Calculated properties

Compound	Method	D-band centre [eV]	Lowest exchange energy with the second layer [eV]	CO adsorption energy [eV]	M-CO stretch of atop CO [cm⁻¹]
Pd/Pt(111) under +1.5% strain at 180 °C	PBE	-1.84	-0.04	-1.88	465